Simulation summary

When Ti2Cr3Si (P63/mmc) is calculated with r2SCAN, the width of hyperbolic range is 0.00 eV and the mean interband ε2 from 800 to 2500 nm is 49. When Ga2PtMg8 (C2/m) is calculated with r2SCAN, the width of hyperbolic range is 0.00 eV and the mean interband ε2 from 800 to 2500 nm is 42. When SrPdPtSn2 (I-4m2) is calculated with r2SCAN, the width of hyperbolic range is 0.00 eV and the mean interband ε2 from 800 to 2500 nm is 20. When Al3Zn2Ba (P6/mmm) is calculated with r2SCAN, the width of hyperbolic range is 0.00 eV and the mean interband ε2 from 800 to 2500 nm is 37. We ran r2SCAN on GaSc3S2 (Immm) and found that its width of hyperbolic range is 0.00 eV and its mean interband ε2 from 800 to 2500 nm is 24. We ran r2SCAN on Cr2TaB6 (P6/mmm) and found that its width of hyperbolic range is 0.00 eV and its mean interband ε2 from 800 to 2500 nm is 41. When Ta12P7 (P-6) is calculated with r2SCAN, the width of hyperbolic range is 0.00 eV and the mean interband ε2 from 800 to 2500 nm is 54. When SrNi4SbAs2 (P4/mmm) is calculated with r2SCAN, the width of hyperbolic range is 0.00 eV and the mean interband ε2 from 800 to 2500 nm is 30. We ran r2SCAN on Al4ZnBa2Si3 (P-4m2) and found that its width of hyperbolic range is 0.15 eV and its mean interband ε2 from 800 to 2500 nm is 29. When Hf2Ni9Ge (P4/mmm) is calculated with r2SCAN, the width of hyperbolic range is 0.00 eV and the mean interband ε2 from 800 to 2500 nm is 38. When Sr3Ru2Sn7 (Cmmm) is calculated with r2SCAN, the width of hyperbolic range is 0.00 eV and the mean interband ε2 from 800 to 2500 nm is 35. We ran r2SCAN on CuRhZr2 (P2_1/m) and found that its width of hyperbolic range is 0.00 eV and its mean interband ε2 from 800 to 2500 nm is 44. When MnMg8 (I4/mmm) is calculated with r2SCAN, the width of hyperbolic range is 0.00 eV and the mean interband ε2 from 800 to 2500 nm is 59. We ran r2SCAN on Al5NiMg (P4/mmm) and found that its width of hyperbolic range is 0.00 eV and its mean interband ε2 from 800 to 2500 nm is 55. When Ca2PdZn7 (P-4m2) is calculated with r2SCAN, the width of hyperbolic range is 0.00 eV and the mean interband ε2 from 800 to 2500 nm is 46. When Au4Mg2Y3 (Amm2) is calculated with r2SCAN, the width of hyperbolic range is 0.00 eV and the mean interband ε2 from 800 to 2500 nm is 36.